Calculated properties

amorphous-phase InGaZnO4, Zn atom (neighbours O at 1.86, 2.07 and 2.10 Å; H at 1.59 Å; nearest metal Ga at 2.72 Å; 1.59 Å from the defect) at interstitial H (charge -1; as H on metal; nearest metals Zn at 1.6 Å, Zn at 1.7 Å, Ga at 2.5 Å, Ga at 2.8 Å and In at 3.5 Å) | LAK on r2SCAN geometries (remark: such values missed their lab check; a learned potential made the glass; usually not the lowest form at this charge; includes a lasting rearrangement of the glass) | quadrupole coupling C_Q of ⁶⁷Zn: -32.0 MHz | field-gradient asymmetry η: 0.85
a-In–Ga–Zn–O with cation ratio In:Ga:Zn = 1:3:6, Zn atom (bonded to 3 O; to 4 O without the defect; 2.89 Å from the defect) at interstitial H (charge +1; as a hydroxyl; nearest metals Zn at 2.4 Å, Zn at 2.5 Å, Zn at 2.6 Å, Zn at 2.8 Å and Zn at 2.9 Å) | LAK on r2SCAN geometries (remark: such values missed their lab check; a learned potential made the glass; includes a lasting rearrangement of the glass) | quadrupole coupling C_Q of ⁶⁷Zn: 55.4 MHz
amorphous InZnO_x (In/Zn = 1/5), Zn atom (bonded to 4 O at 1.94 to 2.08 Å), melt-quench model no. 1, without defects | DFT-r2SCAN (remark: such values missed their lab check; a learned potential made the glass) | quadrupole coupling C_Q of ⁶⁷Zn: -17.9 MHz | field-gradient asymmetry η: 0.61
a-In–Ga–Zn–O with cation ratio In:Ga:Zn = 1:1:4, Zn atom (bonded to 5 O; 3.78 Å from the defect) at interstitial H (charge -1; as H on metal; nearest metals Zn at 1.7 Å, Zn at 1.8 Å, Zn at 2.2 Å, Zn at 2.7 Å and Zn at 2.9 Å) | DFT-r2SCAN (remark: such values missed their lab check; a learned potential made the glass; usually not the lowest form at this charge) | quadrupole coupling C_Q of ⁶⁷Zn: 27.0 MHz | field-gradient asymmetry η: 0.43
amorphous InZnO_x (In/Zn = 1/3), Zn atom (bonded to 5 O at 1.95 to 2.45 Å), melt-quench model no. 2, without defects | r2SCAN with semicore states (remark: such values missed their lab check; a learned potential made the glass) | quadrupole coupling C_Q of ⁶⁷Zn: -22.3 MHz
a-In–Ga–Zn–O with cation ratio In:Ga:Zn = 2:1:3, Zn atom (bonded to 4 O; 3.34 Å from the defect) at an O vacancy holding one H (charge -1; as H on metal; the missing O was bonded to 1 In, 2 Ga and 1 Zn; nearest metals Ga at 1.3 Å, In at 1.7 Å, Zn at 2.7 Å, Ga at 3.1 Å and Zn at 3.3 Å) | DFT-r2SCAN (remark: such values missed their lab check; a learned potential made the glass; metals trap two of the electrons, and in HSE06 such forms are almost never as stable as charge +1) | quadrupole coupling C_Q of ⁶⁷Zn: 16.0 MHz | field-gradient asymmetry η: 0.68
a-In–Ga–Zn–O with cation ratio In:Ga:Zn = 3:1:1, Zn atom (bonded to 5 O at 1.92 to 2.17 Å), melt-quench model no. 1, without defects | DFT-r2SCAN (remark: such values missed their lab check; a learned potential made the glass) | quadrupole coupling C_Q of ⁶⁷Zn: 27.4 MHz | field-gradient asymmetry η: 0.82
amorphous GaZnO_x (Ga/Zn = 1/1), Zn atom (with a share of the trapped electrons; neighbours O at 1.99, 2.02 and 2.29 Å; nearest metal Ga at 2.51 Å; 1.57 Å from the defect) at an O vacancy (charge 0; the missing O was bonded to 2 Ga and 1 Zn; nearest metals Zn at 1.6 Å, Ga at 1.6 Å, Ga at 2.7 Å, Zn at 3.7 Å and Ga at 3.7 Å) | HSE06 on r2SCAN geometries (remark: such values missed their lab check; a learned potential made the glass) | quadrupole coupling C_Q of ⁶⁷Zn: 20.5 MHz | field-gradient asymmetry η: 0.64
a-In–Ga–Zn–O with cation ratio In:Ga:Zn = 2:1:2, Zn atom (with a share of the trapped electrons; neighbours O at 1.96, 1.99 and 2.30 Å; nearest metal Zn at 2.42 Å; 3.77 Å from the defect) at interstitial H (charge -1; as a hydroxyl; nearest metals Zn at 2.6 Å, In at 2.7 Å, In at 2.7 Å, In at 2.8 Å and Zn at 3.0 Å) | DFT-r2SCAN (remark: such values missed their lab check; a learned potential made the glass; metals trap two of the electrons, and in HSE06 such forms are almost never as stable as charge +1; includes a lasting rearrangement of the glass) | quadrupole coupling C_Q of ⁶⁷Zn: 28.3 MHz | field-gradient asymmetry η: 0.43
a-In–Ga–Zn–O with cation ratio In:Ga:Zn = 2:1:1, Zn atom (bonded to 4 O; 2.60 Å from the defect) at an O vacancy holding one H (charge +1; as H on metal; the missing O was bonded to 3 In and 1 Zn; nearest metals In at 1.9 Å, In at 2.5 Å, Zn at 2.6 Å, In at 2.7 Å and In at 3.3 Å) | HSE06 on r2SCAN geometries (remark: such values missed their lab check; a learned potential made the glass; includes a lasting rearrangement of the glass) | quadrupole coupling C_Q of ⁶⁷Zn: -30.2 MHz
a-In–Ga–Zn–O with cation ratio In:Ga:Zn = 1:3:2, Zn atom (neighbours O at 1.94, 2.04 and 2.07 Å; H at 1.66 Å; nearest metal Ga at 2.83 Å; 1.66 Å from the defect) at an O vacancy holding one H (charge +1; as H on metal; the missing O was bonded to 1 In, 1 Ga and 1 Zn; nearest metals Zn at 1.8 Å, In at 2.2 Å, Ga at 2.7 Å, Zn at 3.3 Å and Zn at 3.7 Å) | LAK on r2SCAN geometries (remark: such values missed their lab check; a learned potential made the glass) | quadrupole coupling C_Q of ⁶⁷Zn: 20.7 MHz | field-gradient asymmetry η: 0.32
a-In–Ga–Zn–O with cation ratio In:Ga:Zn = 1:1:2, Zn atom (bonded to 3 O at 1.85 to 1.93 Å), melt-quench model no. 1, without defects | HSE06 on r2SCAN geometries (remark: such values missed their lab check; a learned potential made the glass) | quadrupole coupling C_Q of ⁶⁷Zn: 52.5 MHz
amorphous In-Ga-Zn oxide (In:Ga:Zn = 5:1:6), Zn atom (bonded to 4 O at 1.93 to 2.14 Å), defect-free, quenched sample 3 | HSE06 on r2SCAN geometries (remark: such values missed their lab check; a learned potential made the glass) | quadrupole coupling C_Q of ⁶⁷Zn: -17.8 MHz
amorphous Ga-Zn oxide (Ga:Zn = 5:1), Zn atom (bonded to 4 O; 3.52 Å from the defect) at an O vacancy (charge 0; the missing O was bonded to 3 Ga; nearest metals Ga at 1.4 Å, Ga at 1.5 Å, Ga at 2.1 Å, Ga at 3.2 Å and Ga at 3.3 Å) | LAK on r2SCAN geometries (remark: such values missed their lab check; a learned potential made the glass; the sign means little, as η is near 1) | quadrupole coupling C_Q of ⁶⁷Zn: 21.0 MHz
a-In–Ga–Zn–O with cation ratio In:Ga:Zn = 4:2:3, Zn atom (bonded to 5 O; 3.65 Å from the defect) at interstitial H (charge -1; as a hydroxyl; nearest metals Zn at 2.3 Å, Ga at 2.3 Å, Zn at 2.6 Å, Zn at 2.7 Å and In at 2.7 Å) | HSE06 on r2SCAN geometries (remark: such values missed their lab check; a learned potential made the glass; metals trap two of the electrons, and in HSE06 such forms are almost never as stable as charge +1; the sign means little, as η is near 1) | quadrupole coupling C_Q of ⁶⁷Zn: -10.3 MHz
amorphous GaZnO_x (Ga/Zn = 1/2), Zn atom (with a share of the trapped electrons; neighbours O at 1.95, 1.98 and 1.98 Å; nearest metal Zn at 2.59 Å; 2.32 Å from the defect) at interstitial H (charge -1; as a hydroxyl; nearest metals Zn at 2.3 Å, Zn at 2.4 Å, Ga at 2.6 Å, Ga at 2.6 Å and Ga at 2.9 Å) | LAK on r2SCAN geometries (remark: such values missed their lab check; a learned potential made the glass; metals trap two of the electrons, and in HSE06 such forms are almost never as stable as charge +1) | quadrupole coupling C_Q of ⁶⁷Zn: 18.1 MHz | field-gradient asymmetry η: 0.54